Crystal & Case & Theory & Remark & Intensity-weighted band centre (harmonic) [cm-1] & Harmonic frequency with H replaced by D [cm-1] \\
\hline
α-cristobalite SiO$_{2}$(101) surface with 4.9 single silanol groups per nm² & band of the Hf-C stretch of CH bonded to two C and Hf (mixed with the skeletal bend at CH bonded to two C and Hf; 2 modes per cell) at the reacting site after the step O-H* + HfCp2Me2 → O-Hf(C5H5)2Me* + CH4, simulation cell of 1.6 nm² & r²SCAN+rVV10 & such values missed their lab check in r2SCAN+rVV10; the product may have lower forms; less sure, as it couples to atoms that were held & 302 & 279 \\